ordered Sc0.5In0.5N in P3m1 by r2SCAN+D3(BJ)-ATM -> ΔH_f -1.03 eV atom⁻¹
NaCl-type yttrium bismuthide, neutral missing Bi atom, 32-atom cell by r2SCAN+SOC -> D(E) averaged from about 0.4 eV below to about 0.4 eV above E_F 0.234 states/eV per atom
α-nickel(II) sulfide in P6_3/mmc by PBEsol -> cell length a 3.406 Å, unit cell dimension c 5.075 Å [experimental value: a = 9.62 Å (β, hexagonal)]
LuTaO4 in P2/c, (001) surface, 10.5 Å film by PBE -> VBM depth below vacuum 6.54 eV
GeSb2Se4 in R-3m, (10-11) slab, 10.6 Å film by LDA (remark: doubtful) -> D(E) averaged from about 0.2 eV below to about 0.2 eV above E_F 0.421 states/eV per atom
NaTaN2 in R-3m by r2SCAN -> ΔH_f -1.15 eV atom⁻¹
AuCu3Sn4 in C2/m by PBE -> atomic volume 20.5 Å3/atom
tantalum pentoxide in Pmmn by r2SCAN -> theoretical maximum bandgap in the neighbourhood of the Fermi energy 2.405 eV, theoretical E_LUMO − E_HOMO 2.405 eV [experimental value: Ta2O5 (phase not stated): band gap = 4.0 eV (n-type)]
palladium diarsenide in C2/c, Pt-for-Pd substitution, 1 in 18 by PBE (remark: doubtful: it includes the strain energy of another functional's geometry) -> energy of substitution -0.20 eV
zinc-blende FeN in F-43m, (110) surface, 5.9 Å film by r2SCAN (remark: doubtful) -> theoretical electronic band gap 0.27 eV
2H-PbI2 in P-3m1, sheet, 1 layer by RPBE -> E_vac − E_CBM 3.54 eV
CaNi2Si in P6_3/mmc, Zn-for-Ni substitution, 1 in 16 by PBEsol -> cell length a 3.965 Å, unit cell dimension c 9.749 Å, average nearest-neighbor distance at the 6-coordinate dopant site 2.452 Å, volume change per atom 0.944 %
NiClI in R3m, sheet, 1 layer by LDA -> total magnetic moment per atom 0.58 μ_B/atom
ordered MoSe1.5Te0.5, isolated sheet by PBE (remark: doubtful) -> E_vac − E_CBM 3.69 eV
InGaSbAs in R3m, Sn-for-In substitution, 1 in 7 by SCAN (remark: doubtful) -> D(E) averaged from about 0.4 eV below to about 0.4 eV above E_F 0.159 states/eV per atom
TiGe in P6_3/mmc, (0001) slab, 12.7 Å film by LDA -> work function Φ 4.60 eV
TaNbC in P3m1, (11-20) surface, 7.8 Å film by PBEsol -> work function Φ 3.57 eV
ordered InSe0.75S0.25 in P3m1, Bi-for-Se substitution (site 2 of 3), 8.33% Bi by optB86b-vdW (remark: doubtful: the moment doesn't fit the electron count, so bands are partly filled on this k-mesh) -> total spin moment m_s of the cell 0.556 μ_B, max. atomic spin moment m_s 0.223 μ_B
ordered PbTe0.75S0.25 in Pm-3m by PET-OMAD-S (machine-learned potential) -> polycrystalline shear modulus in the Voigt-Reuss-Hill approximation 21.35 GPa, polycrystalline Young's modulus (Hill) 55.27 GPa, Voigt-Reuss-Hill Poisson ratio ν_VRH 0.294, longitudinal wave velocity of the polycrystalline aggregate 3.003 km s⁻¹, polycrystalline transverse sound velocity 1.621 km s⁻¹, θ_D^el 170.1 K
orthorhombic iron disulfide by PBEsol -> ΔH_f -0.71 eV atom⁻¹ [experimental value: formation enthalpy = -169.4 kJ/mol, or -0.5852 eV/atom (marcasite, 298 K)]
K6Si2O7 in P2_1/c, Cl-for-O substitution (site 3 of 4), 1 in 14 by PBEsol -> energy of substitution 3.66 eV
α-Sn in Fd-3m, (110) surface, 9.5 Å film, hydrogen-capped by LDA -> surface energy referenced to the bulk and molecular H2 0.451 J m⁻²
VW2Si6 in C2/m by PBEsol -> ΔH_f -0.49 eV atom⁻¹
ordered ZnS0.8Se0.2 in R3m by r2SCAN (remark: doubtful: it includes the strain energy of another functional's geometry) -> ΔH_f -0.95 eV atom⁻¹